DFT results

Within r2SCAN+U, Mn2NbV3O12 (P1) is found to have a per-atom electron population of the occupied Mn(3d) states of 5.1, a manganese 3d band centre (filled states only, valence band top at zero) of -2.65 eV, a per-atom electron population of the occupied Nb(4d) states of 2.5, a niobium 4d band centre (filled states only, valence band top at zero) of -4.74 eV, a per-atom electron population of the occupied V(3d) states of 2.9 and a vanadium 3d band centre (filled states only, valence band top at zero) of -4.60 eV.